{"formula": "alpha-quartz SiO2", "sg": "P3221", "case": "C on Si's site next to a vacancy of O, net spin 1 μB at charge +1 and 0 μB at charge 0, in a metastable form at charge 0", "xc": "HISS", "remark": "one charge is never the lowest (negative U); such values missed their lab check", "photon energy of vertical emission on electron capture at charge +1, if radiative [eV]": 1.75, "vertical photoionisation energy for electron release from charge state 0 [eV]": 8.71, "vertical optical emission energy, defect to valence band, charge 0 before capture [eV]": 0.26, "vertical absorption energy for exciting a valence band electron to the defect at charge +1 [eV]": 7.22}
{"formula": "F⁻-induced Mo–O bond scission in the MoO₃ model cluster MoO₂(OH)-OMoO₂OH in water", "case": "no further explicit waters, etchant at 1 mol/L, a path on which the metal first binds the new group", "xc": "PBE0-D3(BJ)/SMD//B3LYP-D4", "remark": "this method missed its lab check; the change with temperature is unreliable; the vibrations don't confirm a saddle; the metal has fewer neighbors than in many solids, so may react far more easily than its film; the metal may hold too few waters; with so few waters the barrier may be far off; ωB97M-V's barriers on metals are below measured ones; forms with a further bridge, which can be much lower, were left out", "decadic logarithm of the Eyring–Polanyi rate per bond in s⁻¹ at 80 °C with etchant at 1 mol dm⁻³": 10.0}